- Ba2OTe (space group P4/nmm), +3% shear strain between [001] and [100]: GGA-PBEsol strain energy Es 0.901 meV atom⁻¹, shear stress τ 0.311 GPa
- ferroelectric lithium niobate, (0001)-plane biaxial strain: -0.5%: GGA-PBEsol strain energy Es 0.514 meV atom⁻¹, average in-plane normal stress (+ tensile, − compressive) -1.131 GPa
- MgBe5S2Te4 (space group P3m1), +3% uniaxial strain along [0001]: CHGNet 0.3.0+D3(BJ) (machine-learned potential) strain energy Es 5.381 meV atom⁻¹, longitudinal stress in uniaxial tension (+) or compression (−) 2.849 GPa
- HgCs2GeSe4 (space group I-42m), uniaxial [110] strain of -2.4%: PET-OMAD-S (machine-learned potential) strain energy Es 0.811 meV atom⁻¹, longitudinal stress in uniaxial tension (+) or compression (−) -0.310 GPa
- Al4PAs3 (space group R3m), -1% biaxial strain in the (0001) plane: MS-PBEl strain energy Es 2.529 meV atom⁻¹, average in-plane normal stress (+ tensile, − compressive) -1.782 GPa
- hexagonal La2O3 (space group P-3m1), +3% uniaxial strain along [11-20]: optB88-vdW strain energy Es 4.229 meV atom⁻¹, longitudinal stress in uniaxial tension (+) or compression (−) 2.800 GPa
- Zn2SeTe (space group P-4m2), uniaxial [001] strain of +0.5%: Stillinger-Weber (force field) strain energy Es 0.127 meV atom⁻¹, longitudinal stress in uniaxial tension (+) or compression (−) 0.320 GPa
- WLiRbO4 (space group I-4), uniaxial [001] strain of -1.2%: GGA-PBEsol strain energy Es 0.154 meV atom⁻¹, longitudinal stress in uniaxial tension (+) or compression (−) -0.227 GPa
- GaAl3O4 (space group P1), uniaxial [001] strain of +1.2%: r2SCAN meta-GGA strain energy Es 0.910 meV atom⁻¹, longitudinal stress in uniaxial tension (+) or compression (−) 1.650 GPa
- Cs5F4Cl (space group C2/m), +2.25% shear strain between [100] and [010]: PET-MAD-S 1.6 (machine-learned potential) strain energy Es 0.771 meV atom⁻¹, shear stress τ 0.356 GPa
- AlCu (space group P6/mmm), -1.2% uniaxial strain along [1-100]: EAM (force field) strain energy Es 0.656 meV atom⁻¹, longitudinal stress in uniaxial tension (+) or compression (−) -1.211 GPa
- BaSrPdAg (space group Amm2), +2% biaxial strain in the (001) plane: PET-OMat-S (machine-learned potential) strain energy Es 3.406 meV atom⁻¹, average in-plane normal stress (+ tensile, − compressive) 0.840 GPa
- AgAlSnS4 (space group I-4), +1.6% biaxial strain in the (001) plane: DFT-LDA strain energy Es 1.119 meV atom⁻¹, average in-plane normal stress (+ tensile, − compressive) 0.528 GPa
- Cu2SiS3 (space group Cmc21), ε_biax = +2.25% in the (010) plane, all other strains zero: PET-OMat-S (machine-learned potential) strain energy Es 9.878 meV atom⁻¹, average in-plane normal stress (+ tensile, − compressive) 3.752 GPa
- copper aluminum diselenide (space group P42/m), ε_biax = +2.25% in the (001) plane, all other strains zero: MACE-MPA-0 (machine-learned potential) strain energy Es 1.395 meV atom⁻¹, average in-plane normal stress (+ tensile, − compressive) 0.323 GPa
- AlZnPS (space group R3m), ε_biax = +2% in the (10-10) plane, all other strains zero: GGA-PBEsol strain energy Es 8.476 meV atom⁻¹, average in-plane normal stress (+ tensile, − compressive) 3.602 GPa